First-principles data

Compound	Symmetry	System	Method	net magnetization [μB/atom]	observed
magnetite (Fe₃O₄)	-	-1.5% strain applied along the [001] axis	hybrid DFT (HSE06)	2.0	unstrained Fe3O4 (Fd-3m): saturation moment per atom 0.586 μB (approximate)
hexagonal ordered VSe₁.₅Te₀.₅	P-6m2	-	r2SCAN+D3(BJ)	0.3	-
monoclinic SrMoF₆	C2/m	+1.5% (100) biaxial strain	OFR2	0.2	-
cubic MnF₃	Pm-3m	-	DFT-PBEsol	1.0	-